Computed values

MACE-MPA-0 (machine-learned potential) run on AlGaO3 [P1, triclinic], neutral O vacancy (site 2 of 6), 30-atom cell, chemical potentials of the pure elements finished: formation energy = 6.97 eV
r2SCAN run on Nb2VCN2 [I4/mmm], neutral Nb-on-V antisite, 30-atom cell, from the pure elements finished: formation energy = -0.07 eV
PBE run on rutile magnesium fluoride, neutral Mg vacancy, 24-atom supercell, Mg-rich conditions finished: formation energy = 12.62 eV
PBEsol run on ordered KTa0.5Nb0.5O3 [Amm2, orthorhombic], neutral O vacancy (site 3 of 5), 30-atom cell, chemical potentials of the pure elements (remark: doubtful) finished: formation energy = 5.76 eV
LDA run on Mg3ZnO4 [R-3m], neutral Mg vacancy (site 1 of 2), 32-atom cell, from the pure elements finished: formation energy = 8.80 eV
LAK run on FeB-type titanium monosilicide, neutral C interstitial, 32-atom supercell, Ti-rich conditions (remark: doubtful: it includes the strain energy of another functional's geometry) finished: formation energy = 2.01 eV
PBEsol run on WC-type tantalum nitride, neutral Ta vacancy, 36-atom supercell, N-rich conditions (remark: doubtful: it includes the strain energy of another functional's geometry) finished: formation energy = 0.97 eV
PBEsol run on CN4Nb4W [P3m1, trigonal], neutral N vacancy (site 3 of 4), 40-atom cell, chemical potentials of the pure elements finished: formation energy = 3.73 eV
PBE+D3 run on 6H-zinc sulfide, neutral Zn self-interstitial, 36-atom supercell, Zn-rich conditions (remark: doubtful: it includes the strain energy of another functional's geometry) finished: formation energy = 2.86 eV
PBEsol run on Cu2InGaO4 [P-3m1], neutral O interstitial, 32-atom cell, from the pure elements finished: formation energy = -0.28 eV
SevenNet-0+D3(BJ) (machine-learned potential) run on ordered Cd0.5Hg0.5S0.5Te0.5 [R3m, rhombohedral], neutral Hg vacancy, 28-atom cell, chemical potentials of the pure elements finished: formation energy = 1.00 eV
MACE-MPA-0 (machine-learned potential) run on ordered TiSi0.75Ge0.25 [Fmmm, orthorhombic], neutral Ge on the Ti site (site 2 of 2), 32-atom cell, chemical potentials of the pure elements finished: formation energy = 1.58 eV